Q: What does transition-state theory on ωB97M-V//r²SCAN+rVV10 give for the reaction O-[C3H9Si]* + Ta(NMe2)5 → O-Ta(NMe2)4* + [C3H9Si]NMe2 (Ta(NMe2)5 = pentakis(dimethylamido)tantalum) at a full inhibitor layer of (dimethylamino)trimethylsilane (bound by SiMe3(NMe2) + H* → SiC3H9* + C2H7N; 0.7 per nm²) on methylated amorphous SiO₂ as a model for SiOCH, with 2.8 Si–CH₃ nm⁻² and 1.4 OH nm⁻² (1.45 nm² periodic slab, gas held at 10 Pa) (remark: not checked against measurements; a higher saddle may lie on the way; from a constrained structure, not a true saddle; one patch of a glass that a learned potential made; the slab may have a lower form; with estimated vibrations)?
A: The decadic logarithm of the rate coefficient in s⁻¹ for reaction out of the adsorbed state at 250 °C is -10.5.